DFT results

According to r2SCAN, CaGa7 in #12 has an E_form of -0.1 eV per atom.
According to r2SCAN+rVV10, Ba6Bi2SbI3 in #12 has an E_form of -1.6 eV per atom.